formula	symmetry	functional	remark	excess enthalpy over a mechanical mixture of Fmmm W₂Mo and Fmmm Ta₂Mo [meV atom⁻¹]
Ta₃WMo₂	Amm2, No. 38	PBE	doubtful: it includes the strain energy of another functional's geometry	-33.75